{"formula": "HfFeSi", "sg": "Pnma", "case": "(010) surface, 7.9 Å film", "xc": "DFT (PBE)", "remark": "doubtful", "density of electronic states g(E) within roughly 0.2 eV on either side of the Fermi level [states/eV per atom]": 0.940}
{"formula": "Ga₅AlN₆", "sg": "No. 156", "case": "Ge_{Ga} (site 5 of 5), 1 of 20 replaced", "xc": "r2SCAN meta-GGA", "remark": "doubtful", "substitution energy [eV]": 2.66}
{"formula": "NbWS4", "case": "neutral S vacancy (next to 2 Nb and 1 W) in a sheet, 36-atom cell", "xc": "DFT-LDA", "density of electronic states g(E) within roughly 0.4 eV on either side of the Fermi level [states/eV per atom]": 0.457}
{"formula": "CoNi₄Si₁₀", "sg": "No. 71", "case": "neutral Co_{Ni} (site 2 of 2), calculated in a cell of 30 atoms", "xc": "DFT (PBEsol)", "density of electronic states g(E) within roughly 0.4 eV on either side of the Fermi level [states/eV per atom]": 0.183}
{"formula": "Mo2S3Se", "sg": "P-6m2", "case": "Re substituting for Mo (site 1 of 3), 1 in 12", "xc": "DFT (PBEsol)", "remark": "doubtful", "total spin magnetic moment of the cell [μ_B]": 0.000, "max. atomic spin moment ms [μ_B]": 0.000}
{"formula": "Re₃Co", "case": "slab model of the (10-10) surface, thickness ≈ 9 Å, Mo substituted for the outermost Re", "xc": "WC", "work function Φ [eV]": 4.00}
{"formula": "BiSb₅Te₉", "sg": "No. 8", "case": "nanosheet, 2L", "xc": "r²SCAN+D3(BJ)", "average distance from each atom to its closest neighbor [angstrom]": 3.027, "distance between the outermost atomic planes [angstrom]": 17.87, "average interlayer distance d [angstrom]": 10.42}
{"formula": "ScInN₂", "sg": "No. 166", "case": "(11-20) surface plane, 9.8 Å thick layer", "xc": "DFT (PBEsol)", "surface energy per unit area [J/m^2]": 2.16}